DFT results

m-HfO2, cadmium on the hafnium site, charge -1, spin 1/2, about C1 symmetry, nucleus: O with 2 Hf at 1.98 to 2.04 Å and 1 Cd at 2.15 Å, 2.76 Å from the atom with the most spin | hybrid DFT (HSE06) (remark: this charge is never the stable one) | ¹⁷O principal hyperfine coupling constant (smallest in magnitude) -4.73 MHz | intermediate-magnitude principal value of the ¹⁷O hyperfine tensor -4.89 MHz | largest-magnitude principal value of the ¹⁷O hyperfine tensor -25.6 MHz | core-polarization contribution to the ¹⁷O isotropic hyperfine coupling constant 5.82 MHz
nitrogen vacancy near the interface of silicon (111) with Si3N4, distance to interface 1 = 4.5 Å, in a-Si3N4, Si coordination number 3 | hybrid DFT (HSE06) (remark: one site in one model) | total spin moment in charge state -1 0.00 Bohr magnetons | minimum Si–Si distance across the vacancy (q = -1) 2.37 Å